BaCrF6 [R-3m], +1% biaxial strain in the (0001) plane, other dimensions held by DFT (LDA) → net magnetic moment 0.25 μB/atom
Zr5VC6 [P-3m1] by DFT-PBEsol (remark: without LO-TO splitting) → highest zone-center phonon frequency 678 cm-1
KNa2SbO4 [I-42m] by DFT-HSE06 → mean electron effective mass 0.47 m_e
Ba2CuO2F [R-3m] by LDA+U (remark: without LO-TO splitting) → highest zone-center phonon frequency 660 cm-1
BaAl2O4 [P6322] by DFT-r2SCAN → static dielectric constant 12.7
Pb3SnSe3Te [R3m] by HSEsol (remark: doubtful) → mean electron effective mass 0.12 m_e
Ga3PAs2 [P3m1], +1.5% uniaxial strain along [0001] by DFT-PBEsol → volume 22.0 Å³/atom
B4P2AsSb [Amm2] by DFT-PBEsol → bulk modulus 142 GPa
La4Ga2Pb3Ge3 [C2] by DFT-r2SCAN → mean distance from the Pb site to its 3 nearest neighbours 2.873 Å
Zn2Sn2Sb3P [C2] by DFT-r2SCAN → formation energy -0.13 eV/atom
Sr2GaSn [Amm2] by DFT-PBEsol → bulk modulus 35 GPa
HfSn2S5Se [P3m1] by HSE06+D3(BJ) → volume 22.0 Å³/atom
Y2LuGaN [P4/mmm] by DFT-PBEsol → formation energy -1.07 eV/atom
Al4Nb7Mo [I4/mmm] by DFT-r2SCAN → volume 17.0 Å³/atom
Y3Sc3CuSi2 [P-62m] by vdW-DF3-opt2 → calculated band gap 0.00 eV
RbBrF2 [P6_3/mmc], -2% biaxial strain in the (0001) plane by HISS → calculated smallest direct gap 5.417 eV, energy relative to the unstrained cell 1.264 meV/atom, mean in-plane stress, positive in tension -0.378 GPa
orthorhombic lanthanum tantalate by MACE-MPA-0+D3(BJ) (machine-learned potential) → formation energy -3.47 eV/atom
InGaSb [P63/mmc] by DFT-PBEsol → bulk modulus 52 GPa
CsYHgBr6 [P312] by MGGAC → mean electron effective mass 1.04 m_e
Pb6Se3S2 [C2/m] by PET-OMat-S (machine-learned potential) → bulk modulus 34 GPa
Zn4SnSiO8 [F-43m] by DFT-HSE06 (remark: doubtful) → hole mass (harmonic mean over directions) 2.338 m_e
dicobalt silicide [P-62m] by DFT-r2SCAN (remark: without LO-TO splitting) → highest zone-center phonon frequency 525 cm-1
Mg4S2SeTe [Amm2] by DFT-r2SCAN (remark: without LO-TO splitting) → highest zone-center phonon frequency 335 cm-1
AlB4N5 [I-4], +4.5% biaxial strain in the (001) plane by DFT-r2SCAN → energy relative to the unstrained cell 52.35 meV/atom, mean in-plane stress, positive in tension 26.55 GPa
KRbSr2Bi2 [P4mm] by r2SCAN+D4 → calculated band gap 1.11 eV
LuOH [R-3m] by DFT-r2SCAN (remark: without LO-TO splitting) → highest zone-center phonon frequency 1202 cm-1
SrLaAgSeTe2 [Cmcm] by PET-OMat-S (machine-learned potential) (remark: without LO-TO splitting) → highest zone-center phonon frequency 146 cm-1
La2Ni2ON3 [Fmmm] by PBEsol+DMFT → largest lasting moment of a d shell in the paramagnet 0.082 μB, largest instantaneous moment of a d shell 1.024 μB, mass enhancement of the quasiparticles 1.134
CaPbO2S [P4mm] by DFT (LDA) → density of states within about 0.2 eV of the Fermi level 0.206 states/eV per atom
KLaSTe [R3m] by PET-MAD-S 1.6 (machine-learned potential) → formation energy -2.01 eV/atom
MoCo [P4/mmm], -1% biaxial strain in the (001) plane by PET-OMat-S (machine-learned potential) → energy relative to the unstrained cell 3.512 meV/atom, mean in-plane stress, positive in tension -4.409 GPa
La4CuZn [P4/mmm] by DFT-PBEsol → calculated band gap 0.00 eV